First-principles data

dimolybdenum nitride (Mo$_2$N) (P6$_3$/mmc) by PBE → computed band gap 0.00 eV [experiment: Mo2N (phase not stated): band gap = 0 eV (a metal, no gap)]
MnPd$_2$ (Pnma), +1.5% uniaxial strain along [001], other dimensions held by PBE → density of states within about 0.4 eV of the Fermi level 0.478 states/eV per atom, largest spin moment on one atom 3.811 μB [experiment: unstrained MnPd2 (orthorhombic, Pnma): ordered moment = 4 μB (powder, for Mn, sample with 32 at% Mn, neutron diffraction)]
SnGeSiN4 (Cm) by PBE+D3(BJ) (remark: doubtful: it includes the strain energy of another functional's geometry) → energy of formation -0.16 eV per atom
ordered SnS$_{1.25}$Se$_{0.75}$ (Cm), -2% biaxial strain in the (001) plane by PBEsol → volume 23.6 Å³ per atom
Lu$_2$Ge$_2$O$_5$ (P$\bar{3}$m1) by rVV10 → volume 14.5 Å³ per atom
6R-calcium disilicide by PBEsol → density of states at the Fermi level 0.184 states/eV per atom
InAlO3 (R3c) by PBE → bulk modulus 167 GPa
BiSb$_3$Se$_6$ (R3m) by PET-OMat-S+D3(BJ) (machine-learned potential) → bulk modulus 41 GPa